Simulation summary

A neutral Al vacancy in Y3AuAl3Si2 in P31m (54-atom cell, from the pure elements) was studied in rev-vdW-DF2 (remark: doubtful: it includes the strain energy of another functional's geometry), where its energy of formation equals 0.9 eV. A neutral vacancy on the oxygen sublattice (site 2 of 4) in GaIn3Cu4O8 in P2/m (32-atom supercell, referenced to the pure elements) was studied in DFT (PBEsol), where its energy of formation equals 3.8 eV. A neutral vacancy on the titanium sublattice in Hf2TiC2N in P3m1 (24-atom supercell, referenced to the pure elements) was studied in r2SCAN-L (remark: doubtful: it includes the strain energy of another functional's geometry), where its energy of formation equals 6.2 eV. Within hybrid DFT (HSE06), a neutral vacancy on the arsenic sublattice in Ni5ZrAs in P4/mmm (28-atom supercell, referenced to the pure elements) (remark: doubtful: it includes the strain energy of another functional's geometry) is found to have an energy of formation of 2.2 eV. Within vdW-DF-cx, a neutral Sn vacancy (site 1 of 2) in MgSn3Zn2O6 in Pmm2 (24-atom cell, from the pure elements) (remark: doubtful: it includes the strain energy of another functional's geometry) is found to have an energy of formation of 3.0 eV. Within hybrid DFT (HSE06), a neutral Ni vacancy in TaNi in P4/mmm (32-atom cell, Ni-rich) (remark: doubtful: it includes the strain energy of another functional's geometry) is found to have an energy of formation of 2.2 eV. Within r2SCAN+SOC, a neutral vacancy on the titanium sublattice (site 1 of 2) in Ir2TaTi5 in P-4m2 (32-atom supercell, referenced to the pure elements) (remark: doubtful: it includes the strain energy of another functional's geometry) is found to have an energy of formation of 2.9 eV. Within DFT-LDA, a neutral vacancy on the sulfur sublattice (next to 1 Hf and 2 Zr) in Zr3HfS4Se4 in P3m1 (36-atom supercell, referenced to the pure elements) (remark: doubtful: it includes the strain energy of another functional's geometry) is found to have an energy of formation of 3.2 eV.